## Sn₄ZnAu₃Sr₂ (P-4m2, No. 115)
r²SCAN results
ε_2 at 3 eV excluding the intraband (Drude) term: 15
ε_2 at 5 eV excluding the intraband (Drude) term: 5.0

## Nb4VMo5 (P4/mmm)
r²SCAN results
ε_2 at 3 eV excluding the intraband (Drude) term: 20
ε_2 at 5 eV excluding the intraband (Drude) term: 19

## RbPd2S3 (R-3m)
r²SCAN results
electron effective mass: 0.52 m₀

## SnPd₂Ca₂ (C2/c, No. 15)
r²SCAN results
spectral extent of optical hyperbolicity: 0.00 eV
avg. Im ε_inter for λ from 800 to 2500 nm: 26

## Zn₂Ba₂ClF₇ (P2₁/m, No. 11)
HSE06 results
theoretical minimum direct band gap: 6.38 eV
theoretical band gap with SOC: 6.35 eV

## MnZnF₆ (P-31c, No. 163)
r2SCAN+U results
K_0: 49 GPa

## ScTlSe₄ (P4/nbm, No. 125)
r2SCAN+rVV10 results
average volume per atom: 24.7 Å^3/atom

## Ca2CrF8 (P-1)
r2SCAN+U results
avg. Bader vol. (Ca): 11.4 Å³
avg. Bader vol. (Cr): 6.3 Å³
avg. Bader vol. (F): 14.2 Å³

## Y₂AsS (R-3m, No. 166)
r²SCAN results
avg. Bader vol. (Y): 15.5 Å³
avg. Bader vol. (As): 32.2 Å³
avg. Bader vol. (S): 28.6 Å³

## Ti3Pt7 (C2/m)
r²SCAN results
ε_2 at 0.5 eV excluding the intraband (Drude) term: 44
ε_2 at 0.75 eV excluding the intraband (Drude) term: 45
ε_2 at 1 eV excluding the intraband (Drude) term: 43
ε_2 at 1.25 eV excluding the intraband (Drude) term: 39
ε_2 at 1.5 eV excluding the intraband (Drude) term: 31
ε_2 at 2 eV excluding the intraband (Drude) term: 33

## Y3MgPt12 (P4/mmm)
r²SCAN results
ε_2 at 0.5 eV excluding the intraband (Drude) term: 65
ε_2 at 0.75 eV excluding the intraband (Drude) term: 28
ε_2 at 1 eV excluding the intraband (Drude) term: 24
ε_2 at 1.25 eV excluding the intraband (Drude) term: 25
ε_2 at 1.5 eV excluding the intraband (Drude) term: 18
ε_2 at 2 eV excluding the intraband (Drude) term: 22

## La2CF (R3m)
r²SCAN results
T_vis of a 10 nm film: 51 %
spectral extent of optical hyperbolicity: 0.48 eV
avg. Im ε_inter for λ from 800 to 2500 nm: 3.4